r2SCAN meta-GGA gives an oxygen vacancy near the a-SiO2/β-Ga2O3(010) interface (2.4 Å into β-Ga2O3 from interface 1, site bonded to 4 Ga) (remark: one site in one model; shallow levels aren't counted) a stable charge with the Fermi level at the VBM of β-Ga2O3 of 2 e and a stable charge with the Fermi level at the CBM of β-Ga2O3 of 0.00 e.
HISS gives an O vacancy with 2 H atoms added near the interface between amorphous Al2O3 and β-Ga2O3(-201) (3.1 Å into the a-Al2O3 from interface 1) (remark: one site in one model; shallow levels aren't counted; the passivant doesn't stay bonded at the defect; its depth differs with its charge) a stable charge with the Fermi level at the VBM of β-Ga2O3 of 4 e and a stable charge with the Fermi level at the CBM of β-Ga2O3 of 2 e.